{"formula": "β-Si₃N₄(0001) slab with 6.0 NH₂ and 6.0 NH surface sites per nm²", "case": "reaction Ga-N-H* + AlCl3 → Ga-N-AlCl2* + HCl (next cycle's ligand exchange; following N-H* + GaMe3 → N-GaMe2* + CH4 and then N-GaMe2* + NH3 → N-GaMe(NH2)* + CH4 and then N-GaMe(NH2)* + NH3 → N-Ga(NH2)2* + CH4; the grafted Ga is bonded to one N and one NH2 of the surface), periodic cell with a 1.50 nm² cross section", "xc": "r2SCAN+rVV10", "ΔE_ZPE for reactant adsorption before reaction [eV]": 0.04}
{"formula": "(110) face of InAs with no preadsorbed species", "case": "etch step PF3(g) → F (on 1 In) + PF2 (on 1 As) (PF3 breaking its P-F bond), periodic slab with a lateral area of 1.57 nm²", "xc": "r2SCAN+rVV10", "ΔZPE_ads (before reaction) [eV]": 0.03, "zero-point term in the energy of reaction, referenced to the separated reactants [eV]": -0.01}